DFT results

With r2SCAN+rVV10, we obtain for monoclinic Cs$_{3}$Rb$_{2}$KH$_{6}$ (space group C2/m) an average QTAIM atomic volume of Cs of 41.2 Å^3, an average QTAIM atomic volume of Rb of 31.7 Å^3, an average QTAIM atomic volume of K of 25.1 Å^3 and an average QTAIM atomic volume of H of 20.3 Å^3.
Calculations on orthorhombic ordered Sr$_{0.5}$Ca$_{0.5}$Cu$_{5}$ (space group Pmmm) with DFT-r2SCAN yield a product of resistivity and electron mean free path along the least favourable axis of 15.4 ×10⁻¹⁶ Ω m².
Calculations on orthorhombic Pd$_{2}$InSi (space group Pmmn) with DFT-r2SCAN yield an unscreened free-carrier plasma energy ħω_p of 5.65 eV, a lowest principal unscreened plasma frequency of 4.73 eV, a lowest-energy plasmon of 10.86 eV, a plasmonic FOM (−Re ε/Im ε) at 633 nm of 0.09, a solar absorptance α$_{s}$ (opaque) of 37 % and a visible light transmittance of a 10 nm film of 26 %.
Calculations on Tl3La2NdTe6 (space group C2/m) with r2SCAN+rVV10 yield a number of 6s electrons per thallium atom in filled states of 1.9, a Tl 6s-band center vs. VBM (occupied states) of -5.02 eV, a number of 6p electrons per thallium atom in filled states of 1.0, a number of 5d electrons per lanthanum atom in filled states of 1.8, a number of 4f electrons per lanthanum atom in filled states of 0.2 and a La 4f-band center vs. VBM (occupied states) of -1.60 eV.
With r2SCAN+U shifted to the HSE06 gap, we obtain for monoclinic Fe$_{3}$O$_{2}$F$_{4}$ (space group C2) a n(0) of 1.98, an electronic dielectric constant of 3.90, a n(589 nm) of 1.98, a Δn (long-wavelength limit) of 0.417, a birefringence at 589 nm of 0.363 and a photon energy at which the direct absorption coefficient reaches 1 μm⁻¹ of 1.34 eV.
With r2SCAN+U, we obtain for orthorhombic CoTe$_{2}$O$_{5}$ (space group Pbcn) a maximum local spin magnetic moment μ$_{spin}$ within a sphere of 2.64 μB and an energy of the most stable non-altermagnetic spin configuration with respect to the most stable altermagnetic one of -3.8 meV per magnetic atom.
Calculations on orthorhombic Ag$_{7}$Zn$_{2}$GaSn$_{2}$ (space group Cmmm) with DFT-r2SCAN yield a shortest Ag–Ag bond length of 2.73 Å, a nearest-neighbour Ag–Zn distance of 2.77 Å, a nearest-neighbour Ag–Sn distance of 2.79 Å and a nearest-neighbour Ag–Ga distance of 2.88 Å.
With DFT-r2SCAN, we obtain for orthorhombic ZrNbSb (space group Pnma) an average Bader charge of Zr of 1.25 e, an average Bader charge of Nb of 0.30 e and an average Bader charge of Sb of -1.56 e.
Calculations on SrCu2Al2 (space group I4/mmm) with DFT-r2SCAN yield an unscreened free-carrier plasma energy ħω_p of 6.11 eV, a lowest principal unscreened plasma frequency of 4.86 eV, a lowest-energy plasmon of 12.67 eV, a plasmonic FOM (−Re ε/Im ε) at 633 nm of 0.97, a solar absorptance α$_{s}$ (opaque) of 30 % and a visible light transmittance of a 10 nm film of 32 %.
With r2SCAN+rVV10 shifted to the HSE06 gap, we obtain for monoclinic C$_{9}$H$_{13}$ClO$_{4}$ (space group P2$_{1}$) a n(0) of 1.62, an electronic dielectric constant of 2.63, a n(589 nm) of 1.64, a Δn (long-wavelength limit) of 0.172, a birefringence at 589 nm of 0.191 and a V$_{d}$ of 46.
With DFT-r2SCAN, we obtain for Y2Mn3RuSi4 (space group P-4m2) a volume per atom of 16.6 Å^3/atom.
With DFT-r2SCAN, we obtain for rhombohedral UAm$_{6}$O$_{12}$ (space group R$\bar{3}$) a G of 60.8 GPa, an E-modulus of 160 GPa, a Poisson ratio of 0.32, a density of 10.9 g/cc, a bulk modulus (K) of 148 GPa and an A^U of 0.09.
With r2SCAN+U, we obtain for orthorhombic Ba$_{2}$Ti$_{5}$O$_{9}$ (space group Pmm2) a barium electric field gradient (V$_{zz}$) of -1.93 ×10²¹ V/m², a barium electric field gradient (EFG) asymmetry parameter of 0.37, a size of the Ba NMR quadrupolar coupling C$_{Q}$ of 11.0 MHz and a highest NQR transition frequency for Ba of 5.63 MHz.
With DFT-r2SCAN, we obtain for TlNpF5 (space group Immm) a formation energy of -3.36 eV per atom.
Calculations on monoclinic Li$_{4}$InTaO$_{6}$ (space group C2) with r2SCAN with spin–orbit coupling yield a magnitude of the valence-band spin splitting of 8 meV, a CB spin splitting of 7 meV and a k-linear conduction-band spin-splitting coefficient of 0.19 eV Å.
With DFT-r2SCAN, we obtain for orthorhombic CrNi$_{2}$Pd$_{6}$ (space group Fmmm) a PDOS(E$_{F}$) of chromium 3d orbitals per eV per atom of Cr of 1.24, a PDOS(E$_{F}$) of nickel 3d orbitals per eV per atom of Ni of 1.31 and a PDOS(E$_{F}$) of palladium 4d orbitals per eV per atom of Pd of 0.59.